Crystal; Symmetry; Case; Method; Result
AlSc6N7; Immm, orthorhombic; -; DFT-PBEsol; theoretical E_LUMO − E_HOMO 0.042 eV
ordered In0.375Ga0.625As; Fmm2, orthorhombic; Ge-for-As substitution (Ge_As) (next to 4 Ga), substituted fraction x = 1/16; DFT (r2SCAN); energy of substitution 1.34 eV
GaTaO4; Pna21; -; DFT (r2SCAN); "lattice parameter a 5.578 Å; b 9.272 Å; lattice parameter c 4.971 Å; crystallographic density Dx 8.130 g/cm3; mean distance to the closest neighbouring atom 1.919 Å; smallest interatomic separation 1.900 Å"
Al2Ga5Zn4; C2/m, monoclinic; -; DFT (LDA); theoretical VBM–CBM gap 0.00 eV